YCo6Zn6 (space group Immm, no. 71); r2SCAN; density of states at the Fermi level: 0.30 per eV per atom
Ba2AuHfSe5 (space group Cmc2_1, no. 36); r²SCAN+rVV10; 44 component of the elastic stiffness tensor in Voigt notation: 11.4 GPa; 55 component of the elastic stiffness tensor in Voigt notation: 34.8 GPa; 66 component of the elastic stiffness tensor in Voigt notation: 28.0 GPa
CuZnGa3 (space group C2/m, no. 12); r2SCAN; electron occupation of the 4p subshell per gallium atom: 2.2; band center ε_4p − E_F of occupied Ga states: -3.96 eV
Ba3Zn2Ge4 (space group C2/m, no. 12); r2SCAN; 44 component of the elastic stiffness tensor in Voigt notation: 38.5 GPa; 55 component of the elastic stiffness tensor in Voigt notation: 34.5 GPa; 66 component of the elastic stiffness tensor in Voigt notation: 39.5 GPa; 15 component of the elastic stiffness tensor in Voigt notation: -1.0 GPa; 25 component of the elastic stiffness tensor in Voigt notation: -1.5 GPa; 35 component of the elastic stiffness tensor in Voigt notation: -5.5 GPa